Rh₆RuCr₃ in P2₁/m, monoclinic / r2SCAN / mean Bader charge (Cr) 0.89 e / mean Bader charge (Ru) 0.02 e / mean Bader charge (Rh) -0.45 e
GaRh₃Sc₄ in P4/mmm, tetragonal / r2SCAN / mean Bader charge (Sc) 1.54 e / mean Bader charge (Rh) -1.65 e / mean Bader charge (Ga) -1.24 e
SnNbSb in Fddd, orthorhombic / r2SCAN / mean Bader charge (Nb) 0.70 e / mean Bader charge (Sn) -0.25 e / mean Bader charge (Sb) -0.45 e
GaAuAgMg in F-43m, cubic / r2SCAN / mean Bader charge (Mg) 1.63 e / mean Bader charge (Ag) -0.48 e / mean Bader charge (Au) -1.36 e / mean Bader charge (Ga) 0.22 e
Sc(OH)I₂·5H₂O in P-1, triclinic / r²SCAN+rVV10 / mean Bader charge (Sc) 2.21 e / mean Bader charge (O) -1.25 e / mean Bader charge (H) 0.60 e / mean Bader charge (I) -0.67 e
Gd₅C₆Cl₃ in C2/m, monoclinic / r2SCAN / mean Bader charge (Gd) 1.79 e / mean Bader charge (C) -1.09 e / mean Bader charge (Cl) -0.79 e
Sc4Ni2CuGa in R-3m / r2SCAN / mean Bader charge (Sc) 1.48 e / mean Bader charge (Ni) -1.55 e / mean Bader charge (Cu) -1.42 e / mean Bader charge (Ga) -1.39 e
ZnV₂Ti₂ in I4/mmm, tetragonal / r2SCAN / mean Bader charge (Ti) 0.93 e / mean Bader charge (V) -0.35 e / mean Bader charge (Zn) -1.14 e
Hf₂MgK₂Se₆ in C2/m, monoclinic / r²SCAN+rVV10 / mean Bader charge (K) 0.81 e / mean Bader charge (Mg) 1.69 e / mean Bader charge (Hf) 2.14 e / mean Bader charge (Se) -1.27 e
NbRhSr₂O₆ in R-3, rhombohedral / r2SCAN / mean Bader charge (Sr) 1.64 e / mean Bader charge (Rh) 1.45 e / mean Bader charge (Nb) 2.79 e / mean Bader charge (O) -1.25 e
PbBrCl in Pnma, orthorhombic / r²SCAN+rVV10 / mean Bader charge (Pb) 1.31 e / mean Bader charge (Br) -0.63 e / mean Bader charge (Cl) -0.68 e
Ir₃Co in C2/m, monoclinic / r2SCAN / mean Bader charge (Co) 0.53 e / mean Bader charge (Ir) -0.18 e
IrLaSiH in P4/nmm, tetragonal / r2SCAN / mean Bader charge (La) 1.67 e / mean Bader charge (Ir) -1.53 e / mean Bader charge (Si) 0.56 e / mean Bader charge (H) -0.70 e
AlP3O9 in P-3c1 / r2SCAN / mean Bader charge (Al) 2.64 e / mean Bader charge (P) 3.92 e / mean Bader charge (O) -1.60 e
Sr2EuRuO6 in P21/c / r2SCAN / mean Bader charge (Sr) 1.62 e / mean Bader charge (Eu) 2.02 e / mean Bader charge (Ru) 2.14 e / mean Bader charge (O) -1.23 e
ordered PtTe₀.₅Se₁.₅ in C2/m, monoclinic / r²SCAN+rVV10 / mean Bader charge (Pt) 0.02 e / mean Bader charge (Te) 0.34 e / mean Bader charge (Se) -0.13 e
Pd₆La₂Sb in C2/m, monoclinic / r2SCAN / mean Bader charge (La) 1.58 e / mean Bader charge (Pd) -0.53 e / mean Bader charge (Sb) 0.03 e
Ca10Al3Ti4Ta3Si10O50 in P-1 / r2SCAN / mean Bader charge (Ca) 1.64 e / mean Bader charge (Al) 2.61 e / mean Bader charge (Ti) 2.40 e / mean Bader charge (Ta) 3.08 e / mean Bader charge (Si) 3.31 e / mean Bader charge (O) -1.52 e
Pd₉Fe₂Sb in P4/mmm, tetragonal / r2SCAN / mean Bader charge (Fe) 0.85 e / mean Bader charge (Pd) -0.26 e / mean Bader charge (Sb) 0.64 e
Co₄MnTa in F-43m, cubic / r2SCAN / mean Bader charge (Ta) 1.15 e / mean Bader charge (Mn) 0.50 e / mean Bader charge (Co) -0.41 e
Ba2Ga3Al4Si in P-4m2 / r2SCAN / mean Bader charge (Ba) 1.19 e / mean Bader charge (Ga) -1.45 e / mean Bader charge (Al) 0.90 e / mean Bader charge (Si) -1.60 e
Zn₅Pt₆Mg in Immm, orthorhombic / r2SCAN / mean Bader charge (Mg) 1.64 e / mean Bader charge (Pt) -0.80 e / mean Bader charge (Zn) 0.64 e
ZnFe₁₄Cr in Cmmm, orthorhombic / r2SCAN / mean Bader charge (Cr) 0.45 e / mean Bader charge (Fe) -0.02 e / mean Bader charge (Zn) -0.14 e
Ca2LaPtO6 in P21/c / r2SCAN / mean Bader charge (Ca) 1.60 e / mean Bader charge (La) 2.09 e / mean Bader charge (Pt) 1.81 e / mean Bader charge (O) -1.18 e
In₇Au in Fm-3m, cubic / r2SCAN / mean Bader charge (Au) -0.72 e / mean Bader charge (In) 0.10 e
KSr3PtO6 in R-3c / r2SCAN / mean Bader charge (K) 0.78 e / mean Bader charge (Sr) 1.60 e / mean Bader charge (Pt) 1.61 e / mean Bader charge (O) -1.20 e
AlNbFe₂ in P4/mmm, tetragonal / r2SCAN / mean Bader charge (Fe) -0.92 e / mean Bader charge (Nb) 0.74 e / mean Bader charge (Al) 1.10 e
Zn₆Sc₂Ge₃ in P-62m, hexagonal / r2SCAN / mean Bader charge (Sc) 1.55 e / mean Bader charge (Zn) 0.03 e / mean Bader charge (Ge) -1.09 e
Zn₁₀Fe₃ in Fmm2, orthorhombic / r2SCAN / mean Bader charge (Fe) 0.02 e / mean Bader charge (Zn) -0.01 e
K2TlSnCl5 in Cmc21 / r²SCAN+rVV10 / mean Bader charge (K) 0.88 e / mean Bader charge (Tl) 0.70 e / mean Bader charge (Sn) 1.31 e / mean Bader charge (Cl) -0.75 e
Tl₃At₂Br in Immm, orthorhombic / r²SCAN+rVV10 / mean Bader charge (Tl) 0.57 e / mean Bader charge (At) -0.52 e / mean Bader charge (Br) -0.68 e
BaAg₂Cs₃Br₉ in P-3m1, trigonal / r²SCAN+rVV10 / mean Bader charge (Cs) 0.87 e / mean Bader charge (Ag) 0.67 e / mean Bader charge (Ba) 1.50 e / mean Bader charge (Br) -0.61 e